r2SCAN run on A15 triniobium aluminide, dilute Sn solute (remark: it replaces Al) finished: solution energy E_sol at solute saturation = -0.17 eV, misfit volume ΔV = 5.4 Å³ per solute atom
r2SCAN run on Nb3Si [I-4], dilute Ga solute (remark: it replaces Si) finished: solution energy E_sol at solute saturation = 0.41 eV, misfit volume ΔV = 2.1 Å³ per solute atom
r2SCAN run on beta-dimolybdenum nitride, dilute O_N finished: solution energy E_sol at solute saturation = 1.28 eV, misfit volume ΔV = 0.9 Å³ per solute atom
r2SCAN run on Ca4Ni3C5 [C2/m], dilute Al solute (remark: it replaces Ni) finished: solution energy E_sol at solute saturation = 1.13 eV, misfit volume ΔV = 7.0 Å³ per solute atom
r2SCAN run on PbOsO3 [Fd-3m], dilute Ti solute (remark: it replaces Os) finished: solution energy E_sol at solute saturation = -0.03 eV, misfit volume ΔV = 1.0 Å³ per solute atom
r2SCAN run on CuAu-type NiPt, dilute La solute (remark: it replaces Ni) finished: solution energy E_sol at solute saturation = 3.96 eV, misfit volume ΔV = 20.3 Å³ per solute atom
r2SCAN run on B1 hafnium nitride, dilute As solute (remark: it replaces N) finished: solution energy E_sol at solute saturation = 3.80 eV, misfit volume ΔV = 15.6 Å³ per solute atom
r2SCAN run on B82-Zr2Al, dilute Sn solute (remark: it replaces Al) finished: solution energy E_sol at solute saturation = 0.13 eV, misfit volume ΔV = 4.9 Å³ per solute atom